clean GaAs(111)B-2×2, reaction Si2H6(g) → SiH3* + SiH3* (dissociative adsorption) at two atoms of one trimer (bare As and bare As), 1.66 nm² cell
functional: ωB97M-V//r2SCAN+rVV10
remark: r2SCAN+rVV10 missed its lab check on barriers
activation barrier (from the adsorbed state): 2.36 eV
transition-state energy (relative to the separated reactants): 1.86 eV
reverse barrier: 2.44 eV
overall barrier (largest rise from any state to a later one): 2.36 eV

2H-WSe₂ [P6₃/mmc, no. 194], complex formed by a chlorine-on-selenium substitution and an interstitial hydrogen atom, 2H polytype, at the measured lattice, charge 0, Cs symmetry, local vibrational mode: the 2nd highest of 3, a bend or wag of H across its bonds to W and Cl
functional: RPBE
harmonic wavenumber: 727 cm-1

zinc-blende GaP [F-43m], vacancy of Ga next to interstitial H, charge -2, C3v symmetry, local vibrational mode: the 3rd highest of 3, mostly of atoms other than the defect's H, in a phonon gap
functional: r2SCAN
share of the mode's kinetic energy (on a P 1.42 Å from the defect's H): 0.45
share of the mode's kinetic energy (on a nearby Ga, the highest in share of 3 such): 0.12
share of the mode's kinetic energy (on a nearby Ga, the 2nd highest in share of 3 such): 0.11
share of the mode's kinetic energy (on a nearby Ga, the 3rd highest in share of 3 such): 0.11

vitreous LaAlO₃, reaction Al-O + H2S → Al-SH + H-O of one molecule with one Al-O bond, for a representative 1.76 Å bond between the Al under attack (bound to 4 O) and the leaving-group O (bound to 2 Al and 1 La, at 120° and 134° to the bond)
functional: PBE0-D3(BJ) on r2SCAN+rVV10 geometries
remark: a learned potential made the glass
calculated gap of the cell at Γ (before the molecule comes): 5.87 eV

amorphous indium-gallium oxide (1:1 In:Ga), O atom (bonded to 2 In and 2 Ga at 1.92 to 2.39 Å), non-defective cell, melt-quench realization 8
functional: HSE06 on r2SCAN geometries
remark: such values missed their lab check; a learned potential made the glass
quadrupole coupling C_Q of ¹⁷O: 2.96 MHz

SiC [F4̄3m, no. 216], interstitial Si at the Si core of the Lomer edge dislocation, Burgers vector 1/2⟨110⟩, line along ⟨110⟩, glide plane (001), core structure: 5/7 ring, one defect per 12.3 Å of line
functional: HSE06 on r2SCAN geometries
remark: not checked against measurements; an electronic state is unsure; the crystal between the cell's cores is strongly sheared
most stable charge state (at the core, Fermi level at mid-gap): 1 e
most stable charge state (in the bulk, Fermi level at mid-gap): 3 e
transition level above the bulk valence band (+2/+1, at the core): 0.75 eV
transition level above the bulk valence band (+1/0, at the core): 1.30 eV
transition level above the bulk valence band (+3/+2, in the bulk): 1.75 eV
transition level above the bulk valence band (+2/0, in the bulk): 1.85 eV

monoclinic HfO₂(1̄11) fluorinated to 18.3 F atoms/nm², N atom (bonded to 2 C and Ta; N-C 1.45 Å, N-Ta 2.04 Å) of intact adsorbed Ta(NMe2)5, adsorbed at a surface density of 0.76 × 10¹⁴ per cm²
functional: HSE06 ΔSCF on r2SCAN+rVV10 geometries
remark: its lab check passed, but had no case like this; the surface is metastable, as it has a lower form; a bond of the surface opens
core-level N 1s binding energy (from the vacuum level of the adsorbate-free surface, calibrated to one measured line): 405.99 eV

the reaction PH* → H* + P* on Rh(100)
functional: harmonic transition-state theory on RPBE//rev-vdW-DF2
remark: the saddle is mainly another motion than the bond's breaking
log10 of the forward rate constant in s⁻¹ (200 °C): 7.1
log10 of the forward rate constant in s⁻¹ (300 °C): 8.2
log10 of the forward rate constant in s⁻¹ (400 °C): 8.9
log10 of the backward rate constant in s⁻¹ (300 °C, per site at unit coverages): 4.6

dissociation of adsorbed SiHCl₃ into adsorbed SiCl₃ and H on Co/Si-terminated CoSi(100) with 8.5 preadsorbed Cl atoms per nm², in-plane cell area 1.17 nm²
functional: RPBE//rev-vdW-DF2
remark: the surface itself rearranges; the layer rearranges into a higher form than its reference, and a lower one may exist; the reactant is unbound in this method, so this means little
activation barrier from the adsorbed reactant: 3.58 eV

monoclinic ZrO2 [P21/c], Ge on Zr's site next to Ta on Zr's site, charge 0, spin 1/2, about C1 symmetry, nucleus: O with 1 Ge at 1.84 Å and 2 Zr at 2.07 to 2.17 Å, 1.84 Å from the atom with the most spin
functional: HSE06
remark: this charge is never the stable one
principal ¹⁷O hyperfine value (smallest in size): -38.8 MHz
principal ¹⁷O hyperfine value (middle in size): -38.9 MHz
principal ¹⁷O hyperfine value (largest in size): -80.0 MHz
core-polarization part of the isotropic ¹⁷O hyperfine coupling: 10.7 MHz

α-cristobalite SiO2(101) with 4.9 single silanols per nm², reaction Zn-O-H* + Zr(NMe2)4 → Zn-O-Zr(NMe2)3* + HNMe2 (next cycle's ligand exchange; following O-H* + ZnMe2 → O-ZnMe* + CH4 and then O-ZnMe* + H2O → O-Zn(OH)* + CH4; the grafted Zn is bonded to one O and one OH of the surface), 1.63 nm² cell
functional: rev-vdW-DF2//r2SCAN+rVV10
remark: r2SCAN+rVV10 missed its lab check on barriers; a barrierless path may exist
activation barrier (from the adsorbed state): 0.23 eV
transition-state energy (relative to the separated reactants): -1.46 eV
reverse barrier (from the adsorbed products): 1.18 eV
overall barrier (largest rise from any state to a later one, desorption included): 1.21 eV

Ruddlesden-Popper Sr₅Ti₄O₁₃ with 1 La_Sr + 1 Sc_Ti in a supercell of 2 formula units, most favorable arrangement found, P1 symmetry, no external stress
functional: r2SCAN+rVV10
remark: not checked against measurements
mean bond length of Sc: 2.060 Å
shortest bond of Sc: 2.048 Å
effective coordination number of Sc: 6
largest displacement of Sc from its ideal site: 0.04 Å
largest displacement of O from its ideal site: 0.43 Å

clean anatase TiO₂(101) surface, Mo atom (bonded to 6 C) of intact adsorbed Mo(CO)6, adsorbed at a surface density of 0.86 × 10¹⁴ per cm²
functional: PBEsol ΔSCF on r2SCAN+rVV10 geometries
remark: its lab check passed, but had no case like this; its calibration, in a metal, may not carry over; less sure for a transition metal in a compound
core-level Mo 3d5/2 binding energy (from the vacuum level of the adsorbate-free surface, calibrated to one measured line): 234.47 eV

alpha-MoTe₂, rhodium-on-molybdenum substitution
functional: DD-RSH-CAM
remark: less sure for a partly filled d or f shell
transition level above valence band (+1/0): 0.26 eV
transition level below conduction band (+1/0): 0.88 eV
transition level above valence band (0/-1): 0.64 eV
transition level below conduction band (0/-1): 0.50 eV

lone iron adatom on suspended monolayer 1H-MoSe₂ with one Mo vacancy and its entire first Se coordination shell of six atoms also vacant
functional: HSE06+rVV10 on r2SCAN+rVV10 geometries
remark: the same calculation in r2SCAN+rVV10 missed its lab check; the empty opening is metastable
energy relative to the free atom (at the transition state for passing through): -4.04 eV
energy relative to an adatom on the pristine sheet (at the transition state for passing through): -3.31 eV

amorphous Al₂O₃ MIM capacitor with W(110) electrodes, model's only W atom bonded to nine W and one Al in the electrode in a stack
functional: PBEsol on r2SCAN geometries
remark: atoms' shifts narrowly missed their lab check; one small model of the interface; the stack has a lower, rebuilt form
initial-state W 4f binding-energy shift (relative to the mean line inside the electrode): -0.10 eV

reactant complex of the gas-phase abstraction Pt(MeCp)(CH3)3 + O → Pt(cyclo[C(CH2)CHCHCHCH])(CH3)3 + OH, triplet electronic state
functional: PW6B95-D3(BJ)//ωB97X-D3(BJ)
remark: not checked against measurements
enthalpy at 298 K relative to the separated reactants: -49.1 kJ/mol

interstitial H in the near-interface region of the HfO₂/GaN(0001) system, 1.1 Å into the amorphous HfO2 from interface 1, the Ga face, (0001), of GaN against HfO2, bonded to 1 O at charge +1, bonded to 1 Ga + 1 Hf at charge -1, Fermi level at the VBM of GaN, against H2 molecules
functional: r2SCAN
remark: one site in one model; the H stays a proton, with its electrons on the stack's own atoms; not checked against measurements
formation energy (charge 0): 2.28 eV

a-InGaZnO (In:Ga:Zn = 1:4:1), H atom (of a hydroxyl; nearest O at 0.983 and 1.88 Å; its O has Ga at 1.91 Å (which has 4 O), Ga at 1.93 Å (5 O)) at interstitial H (charge +1; as a hydroxyl; nearest metals Ga at 2.4 Å, Ga at 2.4 Å, Ga at 2.8 Å, Zn at 2.9 Å and Ga at 3.0 Å)
functional: HSE06 on r2SCAN geometries
remark: such values missed their lab check, which had only other elements; a learned potential made the glass
quadrupole coupling C_Q of ²H: 0.240 MHz
field-gradient asymmetry η: 0.08

TaAs [I4₁md, no. 109], free-standing 0.59 nm thick (001) film, 4 atomic planes, different top and bottom terminations (top: Ta), ordered array of 8.4 H adatoms per nm² on the upper surface
functional: PBEsol + non-self-consistent spin-orbit coupling on rescaled r2SCAN geometries
remark: functionals differ widely on its moments; run without spin, though it may be magnetic
density of states at the Fermi level (per atom of the conductor): 0.964 states/(eV atom)

isolated slab with 8 metal-atom layers built from bulk P42/nmc Hf₀.₅Zr₀.₅O₂ in the (100) orientation, Miller indices referred to a 3.6 × 3.6 × 5.2 Å cell, alternating Hf and Zr planes, 2 O each replaced by 2 F per surface per 37 Å² cell
functional: PBEsol on r2SCAN+rVV10 geometries
remark: not checked against measurements; the bare film is only metastable; it may have no barrier to the lower form; only metastable
energy change from the bare film (per O replaced by 2 F, taking up HF and giving off H2O, negative if favorable): -2.245 eV

Ga/InSe monolayer with one upper-face Se monovacancy (one Ga atom, no substrate)
functional: RPBE on r2SCAN+rVV10 geometries
remark: not checked against measurements; a lower state that displaces an atom of the sheet isn't counted
barrier to pass through the sheet from its deepest site: 1.24 eV

amorphous InGaZnO4 of low density (4.75 g/cm³), O atom (of those within 4 Å) whose 1s level changes most at an O vacancy (charge 0)
functional: r2SCAN ΔSCF
remark: not checked against measurements; a learned potential made the glass; some sites aren't minima in HSE06; some sites include a lasting rearrangement of the glass
core-level O 1s binding-energy shift (relative to its element's mean in the defect-free film, mean over 32 sites): -0.19 eV
core-level O 1s binding-energy shift (relative to its element's mean in the defect-free film, lowest of 32 sites): -1.01 eV
core-level O 1s binding-energy shift (relative to its element's mean in the defect-free film, highest of 32 sites): 0.66 eV
scatter (1σ) of the core-level O 1s binding-energy shift (over 32 sites): 0.45 eV

reaction 3 HfN(s) + NH3(g) → Hf3N4(s) + 3/2 H2(g)
functional: r2SCAN+rVV10//rev-vdW-DF2
remark: not checked against measurements
electronic reaction energy: -0.35 eV
reaction free energy with each gas at 1 bar (200 °C): -0.73 eV
reaction free energy with each gas at 1 bar (300 °C): -0.75 eV
reaction free energy with each gas at 1 bar (400 °C): -0.77 eV